Computed values

(11-20)-oriented Al2CS surface (space group P3m1), 6.9 Å film by HSE06@PBE → ionization potential 5.45 eV
InAl2P3 (space group P3m1), sheet, 2 layers by LDA → density of states within about 0.2 eV of the Fermi level 0.473 states/eV per atom
(100)-oriented Ca2MgPdZn surface (space group Imm2), 6.5 Å film by PBEsol → mean distance to the nearest neighbour 2.735 Å, distance between the film's outermost nuclei 4.445 Å, shortest distance between two atoms 2.521 Å
HfTa2C3 (space group Immm), neutral C vacancy (site 1 of 2), 30-atom cell by r2SCAN → density of states within about 0.4 eV of the Fermi level 0.262 states/eV per atom
zinc-blende GaAs (space group F-43m), (110) surface, 18.4 Å film by r2SCAN → ionization potential 5.14 eV [lab value: ionisation energy 5.5 eV (zinc blende, single crystal, (110) face, cleaved in UHV)]
(010)-oriented Ga2Al3As3Sb2 surface (space group Cm), 4.2 Å film by PBE → ionization potential 5.28 eV
LaY2AlO6 (space group R3), Sr at the Y position (SrY) (site 1 of 2), 1 in 6 by r2SCAN → substitution energy 4.58 eV
massicot (PbO) by HSE06@PBE → calculated band gap 2.97 eV [lab value: band gap 2.8 eV (massicot (β), approximate value)]
(11-20)-oriented SrCdF4 surface (space group R-3m), 7.9 Å film by LDA → surface energy 0.73 J/m2
InC (space group P63/mmc), (0001) surface, 5.0 Å film by revPBE+D3(BJ) → density of states within about 0.2 eV of the Fermi level 0.674 states/eV per atom
(11-20)-oriented Pb4SnS2Te3 surface (space group R-3m), 4.4 Å film by BLYP (remark: doubtful: it includes the strain energy of another functional's geometry) → surface energy 0.06 J/m2
Al6In2Te2Se3S3 (space group P3m1) by PBE+D3(BJ) → hole mass (harmonic mean over directions) 0.674 m_e, energy of mixing from In8Te2Se3S3 and Al8Te2Se3S3 in the P3m1 structure 24.46 meV/atom, highest zone-centre vibration of the computed cell 450.1 cm⁻¹
LiFeI4 (space group C2/m) by rev-vdW-DF2 → volume 30.8 Å³/atom
Mg2CuAg3 (space group R-3m) by LDA (remark: doubtful: the cell and its end members may not have kept one structure) → energy of mixing from MgCu2 and MgAg2 in the Fd-3m structure 13.45 meV/atom
(10-10)-oriented MgSn2Br6 surface (space group P-31m), 18.2 Å film by LDA → calculated band gap 1.78 eV
(110)-oriented TiGeSi surface (space group F222), 4.3 Å film by PBE → surface energy 1.64 J/m2
ordered Ga0.5Al1.5O3 (space group Cm), neutral vacancy on the Al sublattice (VAl) (site 1 of 3), 30-atom cell by PBEsol → net spin moment of the cell 3 μB, largest spin moment on one atom 0.764 μB
In3NPSb (space group P3m1), neutral vacancy on the P sublattice (VP), 24-atom cell, from the pure elements by PBEsol → formation energy 1.35 eV
CdHgSeTe (space group P3m1), (11-20) surface, 6.7 Å film by PBE → calculated band gap 1.36 eV
(010)-oriented LaYO3 surface (space group C2/m), 5.7 Å film by PBEsol → electron affinity 1.45 eV
(110)-oriented CaAu2Cd surface (space group Fm-3m), 7.3 Å film by AM05 → calculated band gap 0.00 eV
Hf4Zr3IrSi8 (space group Pm) by PET-OMat-S (machine-learned potential) → bulk modulus 149 GPa
tetrataenite (NiFe), (110) surface plane, 3.6 Å film by PBEsol → density of states within about 0.2 eV of the Fermi level 1.066 states/eV per atom, spin polarisation near the Fermi level -68.68 %, largest spin moment on one atom 2.923 μB
Ni2MgSn (space group Fm-3m), (110) surface, 12.9 Å film by SevenNet-0 (machine-learned potential) → surface energy 0.82 J/m2
Pt2CdSn (space group P-6m2) by LDA → elastic constant C13 118.2 GPa, elastic constant C33 280.1 GPa, elastic constant C44 67.48 GPa, Poisson's ratio (Hill average) 0.421
(100)-oriented CoNiSi4 surface (space group P4/nmm), 5.7 Å film by PBE → density of states within about 0.2 eV of the Fermi level 0.511 states/eV per atom
(0001)-oriented Li2AuP surface (space group P63/mmc), 15.6 Å film by PBE → surface energy 0.40 J/m2
BiSbS3 (space group R3m), sheet, 3 layers by PBE+D3(BJ) (remark: doubtful) → electron affinity 5.19 eV
Cd2ZnS2Se (space group P3m1), (11-20) surface, 4.1 Å film by LDA → electron affinity 3.98 eV
PtSe2, sheet by PBEsol → lattice constant a 3.698 Å, mean distance to the nearest neighbour 2.500 Å, height between the outermost atoms 2.599 Å, mean distance from Se to its 3 nearest neighbours 2.500 Å
W2MoSi6 (space group C2/m) by MACE-MPA-0 (machine-learned potential) → volume 13.5 Å³/atom
(11-20)-oriented GaVC2 surface (space group P63mc), 6.6 Å film by LDA → electron affinity 4.38 eV